Calculations on a Ge-on-Si substitution (Ge$_{Si}$) (site 4 of 4) in IrPt$_{2}$PdSi$_{4}$ (space group Pm, monoclinic) (12.5% Ge-doped) with r²SCAN yield a cell length a of 5.551 Å, a b-axis lattice constant of 3.567 Å, a cell length c of 6.041 Å, an average nearest-neighbor distance at the 8-coordinate dopant site of 2.625 Å and a volume change per atom of 1.160 %.
Calculations on Pt2Ag3 (space group P42/m) with HSE yield an electronic density of states near the Fermi level (within about 0.2 eV) of 0.348 states/eV per atom.
Calculations on HfPdCu (space group P4/mmm) with HSE yield a calculated band gap of 0.00 eV.
Calculations on Ga substituting for Ni in PdNiGe (space group P4/nmm) (1 in 8) with HISS yield an electronic density of states near the Fermi level (within about 0.4 eV) of 0.293 states/eV per atom.